Calculated properties

KLi2AsS4 (I-42m) by LDA => enthalpy of formation -0.96 eV atom⁻¹
Ta2WGe2Si4 (C222) by BEEF-vdW => enthalpy of formation -0.25 eV atom⁻¹
CsTlSe (P4/nmm) by HSE06 => enthalpy of formation -0.77 eV atom⁻¹
MgPbSn2S3Se (Pm) by WC (remark: doubtful: it includes the strain energy of another functional's geometry) => enthalpy of formation -0.66 eV atom⁻¹
Cs2CuAuCl6 (I4/mmm) by PBEsol => enthalpy of formation -1.17 eV atom⁻¹
V4IBr7 (P3m1) by r²SCAN+D3(BJ) (remark: not the ground state) => enthalpy of formation -1.39 eV atom⁻¹
Sc2MoZn5 (I4mm) by MS-PBEl (remark: doubtful: it includes the strain energy of another functional's geometry) => enthalpy of formation -0.13 eV atom⁻¹
TiMo2SiC2 (P63/mmc) by r²SCAN+SOC => enthalpy of formation -0.49 eV atom⁻¹
Y2AgAu3In2 (P-4m2) by PET-MAD-S 1.6 (machine-learned potential) => enthalpy of formation -0.68 eV atom⁻¹
TaTi3V2Cu2 (Pmm2) by r²SCAN+D3(BJ) => enthalpy of formation 0.00 eV atom⁻¹
CsRbNa4Cu2S4 (Cmmm) by LDA => enthalpy of formation -0.99 eV atom⁻¹
Hg4CdS5 (I-4m2) by HSE06 (remark: doubtful: it includes the strain energy of another functional's geometry) => enthalpy of formation -0.32 eV atom⁻¹
MgCoSb (F-43m) by PBEsol => enthalpy of formation -0.19 eV atom⁻¹
KPbTlBr6 (P312) by r²SCAN+rVV10 => enthalpy of formation -1.23 eV atom⁻¹
LuIn2Te2S2 (Cm) by r²SCAN+SOC => enthalpy of formation -0.96 eV atom⁻¹
CsIn2 (Imma) by WC (remark: doubtful: it includes the strain energy of another functional's geometry) => enthalpy of formation -0.12 eV atom⁻¹
Ca3Au2 (P-3m1) by optPBE-vdW => enthalpy of formation -0.74 eV atom⁻¹
Hf2CuAl (Pmmm) by BEEF-vdW => enthalpy of formation -0.18 eV atom⁻¹
Bi4Te3S3 (Pmn21) by optB86b-vdW (remark: doubtful: it includes the strain energy of another functional's geometry) => enthalpy of formation -0.29 eV atom⁻¹
ScPt5P (P4/mmm) by OFR2 => enthalpy of formation -0.86 eV atom⁻¹
monoclinic aluminium niobate by LDA (remark: doubtful: it includes the strain energy of another functional's geometry) => enthalpy of formation -3.25 eV atom⁻¹
Ba3S2Se (P-3m1) by PET-OMAD-S (machine-learned potential) => enthalpy of formation -2.08 eV atom⁻¹
Al2Ga4PAs5 (Pmm2) by r²SCAN+rVV10 (remark: doubtful: it includes the strain energy of another functional's geometry) => enthalpy of formation -0.50 eV atom⁻¹
Sn7Ge3Pb2 (P3m1) by PET-MAD-S 1.6 (machine-learned potential) => enthalpy of formation 0.08 eV atom⁻¹